* additional rhodium atom in the amorphous W2C matrix, seeded in the largest open-volume sites and relaxed, site-averaged: DFT (r2SCAN) (remark: a learned potential made the glass) Bader effective charge of Rh at its stable site, positive for electron loss -0.38 e, Rh Bader volume at the local minimum 14.5 Å3, magnetic moment of Rh at rest 0.0 μ_B, d_min(Rh–X) at rest, X = any neighbouring atom 2.09 Å
* one Rh atom on a free-standing octahedral (1T) HfS2 monolayer missing one S atom from its upper face, in its adsorbed configuration, reached from the upper face: r²SCAN+rVV10 QTAIM charge of Rh -0.68 e, Hirshfeld spin moment of Rh 0.24 μ_B, net spin magnetization 1 μ_B, distance of closest approach between Rh and Hf atoms 2.57 Å
* additional rhodium atom in the amorphous Si3N4 matrix, q = +1 e, averaged over the simulation cells: DFT (r2SCAN) (remark: a learned potential made the glass) QTAIM charge of Rh at the transition state of migration 0.12 e, transition-state total magnetic moment for migration 0 μ_B, nearest-neighbor distance of Rh at the transition state of migration 1.99 Å, host strain energy at the saddle point of the hop 3.41 eV
* extra Rh atom in fluorosilicate glass (SiOF) with 7% F, total cell charge +3, mean over cells of the lowest-energy site: DFT (r2SCAN) (remark: the glass is a bond-switching model) QTAIM charge of Rh 1.43 e, net spin magnetization 0 μ_B
* bare Rh(111), surface Rh atom (bonded to H and 9 Rh, and to Si of the adsorbate; 0.1 Å above the adsorbate-free surface's top heavy atom) beside intact adsorbed SiH(NMe2)3, coverage 1.01 per nm²: r²SCAN on r²SCAN+rVV10 geometries (remark: partly dissociated, with a bond stretched by over 18%; at best metastable, as a reacted form is lower) ground-state q_Bader(Rh) -0.04 e, final-state partial charge on Rh from Bader analysis, including the charge of the core hole -0.15 e
* W (tungsten) (Im-3m, #229), Rh on W's site at the top of the slip by 1/2[1-11] on (110): DFT (r2SCAN) net atomic charge of Rh from Bader analysis, site nearest the fault plane -0.86 e, d_min(Rh–X) at the site nearest the fault plane, X = any neighboring atom 2.67 Å, rhodium Bader net charge away from the fault (bulk-like site) -0.85 e, dNN(Rh) far from the fault 2.766 Å, relaxation volume at a bulk-like site far from the fault plane -1.6 Å3
* an extra Rh atom in amorphous ZrB2, relaxed from the largest voids, mean over sites: DFT (r2SCAN) (remark: a learned potential made the glass) net atomic charge of Rh from Bader analysis, saddle point of the easiest hop -0.83 e, volume enclosed by the zero-flux surfaces around Rh at the lowest-barrier hop's saddle point 17.9 Å3, local moment on the Rh atom at the top of the lowest migration barrier 0.0 μ_B, distance between Rh and the closest neighboring atom at the saddle point of the lowest-barrier jump 2.06 Å
* an extra Rh atom in amorphous Ir45Ta55, relaxed from the largest voids, mean over sites: DFT (r2SCAN) (remark: a learned potential made the glass) Bader effective charge of Rh at its stable site, positive for electron loss -0.93 e, Rh Bader volume at the local minimum 17.0 Å3, magnetic moment of Rh at rest 0.0 μ_B, d_min(Rh–X) at rest, X = any neighbouring atom 2.49 Å
* single Rh adatom on freestanding graphene with one C vacancy, lattice expanded 6% in both in-plane directions, at its adsorption site: r²SCAN+rVV10 QTAIM charge of Rh 0.50 e, Hirshfeld spin moment of Rh 0.25 μ_B, net spin magnetization 1 μ_B, distance of closest approach between Rh and C atoms 1.90 Å
* Rh substituted at the Ta position in non-crystalline Ta50Si20N30, site-averaged: DFT (r2SCAN) (remark: a learned potential made the glass) QTAIM charge of Rh -0.67 e, Bader volume of Rh 17.9 Å3, Rh magmom 0.0 μ_B, nearest-neighbour distance from Rh 2.09 Å
* one Rh atom on free-standing monolayer 1H-TaS2 with O in place of one S of the upper face, where it lands from above: rev-vdW-DF2 QTAIM charge of Rh 0.08 e, Hirshfeld spin moment of Rh 0.00 μ_B, net spin magnetization 0 μ_B, distance of closest approach between Rh and O atoms 2.11 Å, distance of closest approach between Rh and S atoms 2.25 Å, distance of closest approach between Rh and Ta atoms 2.69 Å
* interstitial Rh impurity in hydrogenated silicon carbonitride dielectric (amorphous SiCN:H, [H] = 39 at.%), total cell charge -1, mean over cells of the lowest-energy site: DFT (r2SCAN) (remark: the glass is a bond-switching model) QTAIM charge of Rh -0.68 e, net spin magnetization 0 μ_B
* one Rh atom on a free-standing 1H-MoS2 sheet with an isolated Mo vacancy, at its adsorption site: r²SCAN+rVV10 QTAIM charge of Rh 0.43 e, Hirshfeld spin moment of Rh 0.18 μ_B, net spin magnetization 3 μ_B, distance of closest approach between Rh and S atoms 2.17 Å
* 1T-SnS2 monolayer, free-standing, with adjacent upper-face and lower-face S vacancies at minimum separation and one Rh atom, at its adsorption site: r²SCAN+rVV10 QTAIM charge of Rh -0.24 e, Hirshfeld spin moment of Rh 0.03 μ_B, net spin magnetization 1 μ_B, distance of closest approach between Rh and S atoms 2.39 Å, distance of closest approach between Rh and Sn atoms 2.48 Å
* Rh substituted at the Mo position in non-crystalline MoN, site-averaged: DFT (r2SCAN) (remark: a learned potential made the glass) QTAIM charge of Rh 0.37 e, Bader volume of Rh 13.9 Å3, Rh magmom 0.0 μ_B, nearest-neighbour distance from Rh 2.05 Å
* additional rhodium atom in the amorphous WN matrix, seeded in the largest open-volume sites and relaxed, site-averaged: DFT (r2SCAN) (remark: a learned potential made the glass) net atomic charge of Rh from Bader analysis, saddle point of the easiest hop -0.06 e, volume enclosed by the zero-flux surfaces around Rh at the lowest-barrier hop's saddle point 16.1 Å3, local moment on the Rh atom at the top of the lowest migration barrier 0.0 μ_B, distance between Rh and the closest neighboring atom at the saddle point of the lowest-barrier jump 2.05 Å
* single Rh atom on Se-deficient freestanding monolayer InSe, one Se atom removed from the top surface, in its adsorbed configuration, reached from the upper face: r²SCAN+rVV10 QTAIM charge of Rh -0.42 e, Hirshfeld spin moment of Rh 0.78 μ_B, net spin magnetization 1 μ_B, distance of closest approach between Rh and In atoms 2.58 Å
* Cu (copper) (Fm-3m, #225), Rh on Cu's site at the top of the slip by 1/6[11-2] on (111): DFT (r2SCAN) net atomic charge of Rh from Bader analysis, site nearest the fault plane -0.42 e, d_min(Rh–X) at the site nearest the fault plane, X = any neighboring atom 2.511 Å, rhodium Bader net charge away from the fault (bulk-like site) -0.42 e, dNN(Rh) far from the fault 2.556 Å, relaxation volume at a bulk-like site far from the fault plane 3.0 Å3
* Rh substituted at the W position in non-crystalline W39Si23N38, site-averaged: DFT (r2SCAN) (remark: a learned potential made the glass) QTAIM charge of Rh -0.34 e, Bader volume of Rh 17.1 Å3, Rh magmom 0.0 μ_B, nearest-neighbour distance from Rh 2.09 Å
* one rhodium atom on an unsupported hexagonal BN monolayer with a 21.8° tilt boundary of five- and seven-membered rings, with B-B bonds, adatom site after deposition from below: r²SCAN+rVV10 QTAIM charge of Rh 0.20 e, Hirshfeld spin moment of Rh 0.91 μ_B, net spin magnetization 1 μ_B, distance of closest approach between Rh and B atoms 2.22 Å, distance of closest approach between Rh and N atoms 2.26 Å
* additional rhodium atom in the amorphous SiO2 matrix, q = +1 e, averaged over the simulation cells: DFT (r2SCAN) (remark: a learned potential made the glass) QTAIM charge of Rh at the transition state of migration 0.76 e, transition-state total magnetic moment for migration 2 μ_B, nearest-neighbor distance of Rh at the transition state of migration 2.30 Å, host strain energy at the saddle point of the hop 0.49 eV
* an extra Rh atom in amorphous Cu50Ta50, relaxed from the largest voids, mean over sites: DFT (r2SCAN) (remark: a learned potential made the glass) Bader effective charge of Rh at its stable site, positive for electron loss -0.97 e, Rh Bader volume at the local minimum 17.5 Å3, magnetic moment of Rh at rest 0.0 μ_B, d_min(Rh–X) at rest, X = any neighbouring atom 2.44 Å
* additional rhodium atom in the amorphous Ti38B25N37 matrix, seeded in the largest open-volume sites and relaxed, site-averaged: DFT (r2SCAN) (remark: a learned potential made the glass) Bader effective charge of Rh at its stable site, positive for electron loss -0.35 e, Rh Bader volume at the local minimum 16.4 Å3, magnetic moment of Rh at rest 0.0 μ_B, d_min(Rh–X) at rest, X = any neighbouring atom 2.07 Å
* TiSi2 (Fddd), Rh on Si's site: DFT (r2SCAN) q_Bader(Rh) -1.02 e, μ(Rh) 0.0 μ_B, Ω_rel 3.9 Å3, shortest rhodium-silicon distance 2.51 Å, shortest rhodium-titanium distance 2.61 Å
* NiAl (nickel monoaluminide) (Pm-3m, #221), Rh diffusing by the vacancy mechanism, on the Al sublattice, in a pair with one Al vacancy: DFT (r2SCAN) net Bader charge of the Rh atom in the transition state -0.85 e, local magnetic moment on Rh in the transition state 0.0 μ_B, relaxation volume at the saddle point 0.7 Å3, nearest rhodium-nickel distance at the transition state 2.53 Å, nearest rhodium-aluminum distance at the transition state 2.64 Å
* additional rhodium atom in the amorphous Ta4N matrix, seeded in the largest open-volume sites and relaxed, site-averaged: DFT (r2SCAN) (remark: a learned potential made the glass) net atomic charge of Rh from Bader analysis, saddle point of the easiest hop -1.46 e, volume enclosed by the zero-flux surfaces around Rh at the lowest-barrier hop's saddle point 20.7 Å3, local moment on the Rh atom at the top of the lowest migration barrier 0.0 μ_B, distance between Rh and the closest neighboring atom at the saddle point of the lowest-barrier jump 2.44 Å
* additional rhodium atom in the amorphous Ni50Zr50 matrix, seeded in the largest open-volume sites and relaxed, site-averaged: DFT (r2SCAN) (remark: a learned potential made the glass) net atomic charge of Rh from Bader analysis, saddle point of the easiest hop -1.52 e, volume enclosed by the zero-flux surfaces around Rh at the lowest-barrier hop's saddle point 22.0 Å3, local moment on the Rh atom at the top of the lowest migration barrier 0.0 μ_B, distance between Rh and the closest neighboring atom at the saddle point of the lowest-barrier jump 2.45 Å
* one Rh atom on free-standing pristine monolayer 1T-TiS2, where it lands: r²SCAN+rVV10 QTAIM charge of Rh 0.12 e, distance of closest approach between Rh and S atoms 2.22 Å, distance of closest approach between Rh and Ti atoms 2.76 Å
* one Rh atom on free-standing monolayer 1T-PtSe2 with one Pt vacancy, where it lands from below: r²SCAN+rVV10 QTAIM charge of Rh 0.29 e, Hirshfeld spin moment of Rh 0.11 μ_B, net spin magnetization 1 μ_B, distance of closest approach between Rh and Se atoms 2.37 Å
* Pt (platinum) (Fm-3m, #225), Rh on Pt's site at the top of the slip by 1/6[11-2] on (111): DFT (r2SCAN) net atomic charge of Rh from Bader analysis, site nearest the fault plane 0.28 e, d_min(Rh–X) at the site nearest the fault plane, X = any neighboring atom 2.768 Å, rhodium Bader net charge away from the fault (bulk-like site) 0.28 e, dNN(Rh) far from the fault 2.767 Å, relaxation volume at a bulk-like site far from the fault plane -1.5 Å3
* additional rhodium atom in the amorphous W36Si14N50 matrix, seeded in the largest open-volume sites and relaxed, site-averaged: DFT (r2SCAN) (remark: a learned potential made the glass) Bader effective charge of Rh at its stable site, positive for electron loss -0.23 e, Rh Bader volume at the local minimum 18.3 Å3, magnetic moment of Rh at rest 0.0 μ_B, d_min(Rh–X) at rest, X = any neighbouring atom 2.13 Å
* additional rhodium atom in the amorphous Ta36Si14N50 matrix, seeded in the largest open-volume sites and relaxed, site-averaged: DFT (r2SCAN) (remark: a learned potential made the glass) net atomic charge of Rh from Bader analysis, saddle point of the easiest hop -0.43 e, volume enclosed by the zero-flux surfaces around Rh at the lowest-barrier hop's saddle point 18.6 Å3, local moment on the Rh atom at the top of the lowest migration barrier 0.0 μ_B, distance between Rh and the closest neighboring atom at the saddle point of the lowest-barrier jump 2.11 Å